First-principles data

[LDA] trigonal ordered PbSe0.5Te0.5 in P3m1, #156: E_form = -0.24 eV atom⁻¹